According to r2SCAN+rVV10, the nonpolar Pbcn phase of Hf$_{0.5}$Zr$_{0.5}$O$_{2}$ with 3.12% cation-site Y and 1.56% anion-site H substitution (0 GPa, Zr$_{16}$Hf$_{15}$YO$_{63}$H quasirandom supercell, single configuration) has an effective coordination number of Y of 6.0, a mean bond length of Y of 2.232 Å, an effective coordination number of Hf of 5.8, a mean bond length of Hf of 2.080 Å, an effective coordination number of Zr of 5.8 and a mean bond length of Zr of 2.094 Å.